First-principles data

r2SCAN+rVV10//rev-vdW-DF2 run on splitting of CHCHCHC* into CHCHC* and CH* on the (0001) face of ruthenium with preadsorbed oxygen at 11.8 × 10¹⁴ cm⁻², surface cell area 1.02 nm² (remark: not checked against measurements; the layer rearranges into a higher form than its reference, and a lower one may exist) finished: reaction energy at infinite separation of the adsorbed species = 0.09 eV
rev-vdW-DF2 run on reaction of adsorbed cyclo[CH(O)CH2CH2CHCHCH2CH2CH] with adsorbed O to adsorbed cyclo[CCH2CH2CHCH(O)CH2CH2CH] and OH on Ir(211) (remark: not checked against measurements) finished: reaction energy at infinite separation of the adsorbed species = -0.36 eV
rev-vdW-DF2 run on surface reaction Ir(CH3)(CO)3_ads → Ir(CO)3_ads + CH3_ads at the Al/Ir-terminated (110) surface of IrAl (remark: this method puts whole depositions too far uphill) finished: reaction energy at infinite separation of the adsorbed species = -0.18 eV
r2SCAN+rVV10 run on H-covered Si(001)-2×1, with one Sb atom just under the site, reaction H* + H* → H2(g) (recombinative desorption) at the two atoms of one dimer (Si-H and Si-H), 2.36 nm² surface cell (remark: not checked against measurements) finished: reaction energy ΔE_r to the isolated products = 1.23 eV, reaction energy ΔE before by-product desorption, products adsorbed = 1.21 eV, desorption energy of the gas-phase product = 0.02 eV
RPBE//r2SCAN+rVV10 run on otherwise clean Si(001)-2×1, with its top two layers of Ge, reaction H* + H* → H2(g) (recombinative desorption) at neighbouring atoms of two dimers in one row (Ge-H and Ge-H), 2.36 nm² surface cell (remark: not checked against measurements; the reference surface relaxed to a lower form) finished: reaction energy ΔE_r to the isolated products = 0.40 eV, reaction energy ΔE before by-product desorption, products adsorbed = 0.44 eV, desorption energy of the gas-phase product = -0.03 eV
rev-vdW-DF2 on r2SCAN+rVV10 geometries run on TiO2 in the amorphous state, reaction Ti-O + H2O → Ti-OH + H-O of one molecule with one Ti-O bond, single typical site: bond length 1.92 Å, Ti under attack with 6 O neighbors, departing O with 3 Ti neighbors and angles to the bond of 97° and 155° (remark: the same calculation in r2SCAN+rVV10 missed its lab check on reaction energies; a learned potential made the glass; other bonds change too; the search is unsure in glasses with a metal; the attacked bond doesn't fully break) finished: energy change on reaction, starting from the free gas and the gas-free glass (negative when favoured) = 0.47 eV
r2SCAN+rVV10 run on OH-terminated amorphous SiO2 (4.1 OH/nm²), reaction O-H* + O-HfBr3* → (O)2HfBr2* + HBr (later ligand exchange; following O-H* + HfBr4 → O-HfBr3* + HBr; the grafted Hf is bonded to one O and one OH of the surface), 1.45 nm² surface cell (remark: not checked against measurements; one patch of a glass that a learned potential made) finished: reaction energy ΔE_r to the isolated products = 0.90 eV, reaction energy to the separated products at the best site found = 0.82 eV, reaction energy ΔE before by-product desorption, products adsorbed = 0.46 eV, desorption energy of the gas-phase product = 0.44 eV
ωB97M-V//r2SCAN+rVV10 run on hydroxylated HfO2(-111) in the monoclinic phase, with terminal OH at 2.3 per nm², bridging OH at 2.3 per nm² and H2O at 2.3 per nm², etch step *Hf + *OH + HCl(g) → *Hf-Cl + H2O(g) (HCl turning OH into H2O), 1.31 nm² surface cell (remark: not checked against measurements) finished: net reaction energy including product desorption, relative to the separated reactants = -0.45 eV, reaction energy before product desorption, relative to the separated reactants = -1.57 eV, desorption energy of the volatile product = 1.12 eV
RPBE//rev-vdW-DF2 run on ZnCl* + * → Zn* + Cl* on W(110), with * a surface site (remark: this method puts whole depositions too far uphill) finished: reaction energy at infinite separation of the adsorbed species = -0.43 eV
r2SCAN+rVV10//rev-vdW-DF2 run on reaction Rh(acac)* → Rh(CH3C(O)CHC(CH2)O)* + H* on Rh(111), acac: acetylacetonate (remark: this method puts whole depositions too far uphill; the slab's lower magnetic state isn't used) finished: reaction energy at infinite separation of the adsorbed species = -0.70 eV
rev-vdW-DF2 run on the reaction HCO* → CO* + H* on Mo(110) (remark: not checked against measurements) finished: reaction energy at infinite separation of the adsorbed species = -0.12 eV
r2SCAN+rVV10 run on phosphosilicate glass with one P to eight Si (modelled as Si32P4O74), reaction P-O + NH3 → P-NH2 + H-O of one molecule with one P-O bond, at one 1.57 Å bond picked as typical, with the attacked P bonded to 4 O, and the leaving O to 1 P and 1 Si at an angle of 134° to the bond (remark: this method missed its lab check on reaction energies; the glass is a bond-switching model; other bonds change too) finished: energy change on reaction, starting from the free gas and the gas-free glass (negative when favoured) = 0.19 eV
r2SCAN+rVV10//rev-vdW-DF2 run on SiH3OCH(CH3)2* dissociation to CH3CH(CH3)O* + SiH3* on Si-terminated TiSi2 (C54) (111) (remark: not checked against measurements) finished: reaction energy at infinite separation of the adsorbed species = -0.17 eV
ωB97M-V//r2SCAN+rVV10 run on hydroxylated m-ZrO2(-111) slab carrying 4.5 bridging OH per nm², reaction butanal → butanal* (bound by its C and its O), 1.33 nm² supercell (remark: not checked against measurements) finished: energy change of reaction from isolated reactants to adsorbed products = -1.16 eV
r2SCAN+rVV10//rev-vdW-DF2 run on Al(CH3CH(CH2)CH3)F2* → Al(CH3CH(CH2)CH3)F* + F* on the Al/Rh-terminated RhAl(110) surface (remark: this method puts whole depositions too far uphill) finished: reaction energy at infinite separation of the adsorbed species = 0.70 eV
rev-vdW-DF2 run on elementary step CoCl2* + H* → CoCl* + HCl* on Co(0001) (remark: this method puts whole depositions too far uphill) finished: reaction energy at infinite separation of the adsorbed species = 1.87 eV